Simulation summary

compound & space group & system & theory & E$_{vac}$ − E$_{CBM}$ [eV] \\
\hline
CdHg2Se3 & Cc & (010) surface, 19.5 Å film & HSE & 4.89 \\
Rb$_{2}$SrSnTe$_{4}$ & I-42m, #121 & (001) surface plane, 11.9 Å thick film & EV93 & 3.66 \\